We ran r²SCAN on YSc2ZrAs4 (space group P2/m) and found that its density of states at the Fermi level is 0.23 per eV per atom. When Cu$_{4}$ZrSc$_{5}$ (space group P4/mmm) is calculated with r²SCAN, the density of states at the Fermi level is 0.74 per eV per atom. When PdLa$_{3}$Ge$_{2}$ (space group Pnma) is calculated with r²SCAN, the occupation n_4s per Ge atom is 1.4, the centroid of the occupied Ge 4s PDOS (E$_{F}$ = 0) is -8.11 eV, the occupation n_4p per Ge atom is 3.0 and the centroid of the occupied Ge 4p PDOS (E$_{F}$ = 0) is -1.74 eV. We ran r²SCAN on AgMg$_{2}$Sc (space group F$\bar{4}$3m) and found that its shear modulus G is 32.9 GPa, its Young's modulus (Y) is 83.7 GPa, its Poisson's coefficient ν is 0.27, its crystallographic density D$_{x}$ is 4.17 g/cm^3, its bulk modulus B is 60.8 GPa and its universal anisotropy factor A$_{U}$ is 2.6. When PaLi$_{7}$Se$_{6}$ (space group R3) is calculated with r²SCAN, the atomic volume is 21.6 Å3/atom. When Cs2Al2Si3S10 (space group Fdd2) is calculated with r²SCAN+rVV10, the atomic volume is 26.6 Å3/atom. When K2Na2IrO4 (space group P21/c) is calculated with r²SCAN, the 46 component of the elastic stiffness tensor in Voigt notation is 1.1 GPa. When SrSnS2F (space group P4/nmm) is calculated with HSE06, the theoretical band gap is 0.00 eV.